- RaNiO(O2) [P2_1/m]: HSE06 hybrid DFT largest atomic moment 1.68 μB
- Gd2FeIrB4 [P2_1/m]: r2SCAN+rVV10 (remark: the magnetic order is undecided) largest atomic moment 7.05 μB, magnetisation 1.50 T, size of the spin polarisation at Fermi level 52 %, lead of parallel spins over the best other order -57 meV per magnetic atom
- Ba4SrFeTa2O12 [Cm]: r2SCAN+U (remark: the magnetic order is undecided) largest atomic moment 3.10 μB, magnetisation 0.15 T, lead of parallel spins over the best other order 0.0 meV per magnetic atom
- Bi2Co4O9 [Pbam]: r2SCAN+U largest atomic moment 2.74 μB, magnetisation 0.00 T, lead of parallel spins over the best other order -153 meV per magnetic atom